Computed values

Crystal; Symmetry; Case; Theory; Remark; Result
the gas-phase dissociative ionization e⁻ + CuCp(NCMe) → CuCp + MeCN⁺ + 2 e⁻; -; NCMe: acetonitrile; ωB97M-V//ωB97X-D3(BJ); not checked against measurements; E_th (thermochemical, 0 K) 13.26 eV
TiO2 in the rutile structure; -; (101) film at +0.5% biaxial strain, space group P21/c, the ideal rutile cell's axes; DFT (LDA); the same calculation in PBEsol on the r2SCAN+rVV10 structure missed its lab check; "ε_∞,aa 7.40; high-frequency dielectric constant along b 7.42; c-axis electronic dielectric constant 8.91"
rutile SnO2; P42/mnm; Sb on Sn's site, charge +1, no free-carrier scattering, averaged over directions; PBEsol (partly with r²SCAN force constants) + T-matrix and Boltzmann transport; "the same calculation in r2SCAN missed its lab check on dopants that give free carriers; the defect's scattering is probably a little low"; critical defect density n_c for a 10% loss of lattice thermal conductivity (LTC) at 300 K 2.8e+20 per cm³
zinc blende indium monoarsenide; -; tin replacing indium, defect charge +1, conc. 1E20 cm-3, temp. 300 K, relaxation-time approx., w/o free-carrier scattering; r²SCAN + T-matrix and Boltzmann transport; "this method missed its lab check on dopants that give free carriers; the defect's scattering is probably a little low; the host's gap nearly or wholly closes in this functional"; "phonon frequency f_50 at 50% of the accumulated κ_ph 1.1 THz; phonon mean free path ℓ at which the normalised accumulated κ is 50% 400 nm"
dissociation of aqueous [Ir(OH)4(H2O)2] into H⁺ and [Ir(OH)5(H2O)]⁻; -; -; LC-ωPBE-D3(BJ)/SMD//B3LYP-D4 with no outer waters and a literature proton hydration energy; "the same calculation in ωB97M-V/SMD missed its lab check; the method's mean absolute error on like measurements is 4.1 log units"; pK_a at 25 °C 6.6
gaseous Mg(OH)(OMe); -; name: hydroxo(methoxo)magnesium; CCSD(T)//ωB97X-D3(BJ); not checked against measurements; "vertical ionisation energy (VIE) 9.85 eV; IP_ad 9.40 eV; adiabatic electron affinity (AEA) 0.31 eV; VDE (anion) 0.94 eV"
an O vacancy holding one H in amorphous Ga-Zn oxide (Ga:Zn = 1:5); -; mean over 3 sites with 2 Ga + 1 Zn around the site; DFT-HSE06; "a learned potential made the glass; not checked against measurements; leaves out levels buried in the valence band; some of its traps are shallow in r2SCAN, and may ionise in a larger cell"; filled KS defect level vs. CBM, q = -1 -1.24 eV
amorphous Ga2O3 (a-Ga2O3); -; "Ga atom (bonded to 4 O; 3.03 Å from the defect) at interstitial H (charge -1; as H on metal; nearest metals Ga at 1.5 Å, Ga at 3.0 Å, Ga at 3.1 Å, Ga at 3.1 Å and Ga at 3.2 Å)"; DFT-r2SCAN; "not checked against measurements; a learned potential made the glass; usually not the lowest form at this charge; without the cell's charged background, about 0.2 eV higher per unit of positive charge; with the core hole its sign may differ"; "initial-state Ga 1s core-level binding energy shift relative to the Ga average in the defect-free film -0.14 eV; initial-state chemical shift of the Ga 1s XPS binding energy from the same atom's defect-free value -0.06 eV"
amorphous InGaZnO4 (a-InGaZnO4); -; In atom (bonded to 5 O at 2.07 to 2.24 Å), quenched, defect-free, sample ID 3; DFT-r2SCAN; "such values missed their lab check, which had only other elements; a learned potential made the glass"; "C_Q (e²qQ/h) of ¹¹⁵In 281 MHz; EFG asymmetry parameter η 0.21"
the gas-phase reaction CoCp2 + Si(OH)(NH2)3 → Co(OSi(NH2)3)Cp + CpH; -; "second reactant: a molecular model of a silanol on nitride; surface modeled: silicon nitride"; PW6B95-D3(BJ)//ωB97X-D3(BJ); "not checked against measurements; the saddle lies below the separated products; another of the model's groups binds in the highest saddle, which may lie too low"; transition-state enthalpy relative to the free reactants at 298 K for the quartet pathway 52.7 kJ/mol
gaseous GeMe2F2⁻; -; doublet, anion of: difluorodimethylgermane; ωB97X-D3(BJ); the ion is at best metastable; "r(Ge-C) (center to ligand) 1.981 angstrom; r(Ge-F) (center to ligand) 1.917 angstrom; C–Ge–C angle 108 deg; angle C-Ge-F 94 deg; F–Ge–F angle 165 deg"
cleavage of the Zn–O bond of the Zn(OH)(H2O)2–OZn(OH)(H2O)2 cluster by HCl in aqueous solution (model of In, Ga, Zn or Sn oxide, e.g. IGZO or ITO); -; pathway via initial coordination of the entering group to the metal, an alternative to the lowest one located, 3 additional explicit waters, preassembled etchant at 1 mol/L; PBE0-D3(BJ)/SMD//B3LYP-D4; "this method missed its lab check; rough, as a constrained structure stands in for a saddle; the metal has fewer neighbors than in many solids, so may react far more easily than its film; the metal may hold too few waters; ωB97M-V's barriers on metals are below measured ones; forms with a further bridge, which can be much lower, were left out"; Gibbs free energy barrier at 25 °C (largest rise from the reactants or any preceding minimum) 50.3 kJ/mol
reaction Ni(CH3C(CH2)CH3)(tmeda)Cl* → Ni(tmeda)Cl* + CH3C(CH2)CH3* on Al/Ni-terminated NiAl(110); -; tmeda: tetramethylethylenediamine; rev-vdW-DF2; this method puts whole depositions too far uphill; ΔE of reaction with adsorbates at infinite separation -1.10 eV
pristine Al(111); -; "O atom (bonded to H and C, and to Al of the surface; donating an H bond to O) of intact adsorbed acetylacetone (enol), adsorbed at a surface density of 0.91 × 10¹⁴ per cm²"; PBEsol ΔSCF on r²SCAN+rVV10 geometries; not checked against measurements; core-level O 1s binding-energy shift (relative to O bonded to H and C in gaseous Hacac, after adding the adsorbate-free surface's work function) -1.57 eV
complexation reaction [MoO2(OH)2(H2O)] + HF → [MoO2F(OH)(H2O)2] in water; -; -; PBE0-D3(BJ)/SMD//B3LYP-D4 with no outer waters; not checked against measurements, and ωB97M-V/SMD's mean absolute error on binding constants is 8.1 log units; log_10 K (25 °C) 4.4
aqueous conversion of [In(C4H13N3)(H2O)3]³⁺ (octahedral, singlet, ligand bound by 3 amine N) to [In(C4H14N3)(OH)(H2O)3]³⁺ (octahedral, singlet, ligand bound by 2 amine N, protonated at amine N); -; "balanced by liquid water; ligand, in any protonation state: diethylenetriamine"; ωB97M-V/SMD//B3LYP-D4 with 12 explicit outer waters and a learned potential's vibrations; "not checked against measurements; unsure by about 10 kJ/mol"; standard free energy change ΔG° at 25 °C 13.0 kJ/mol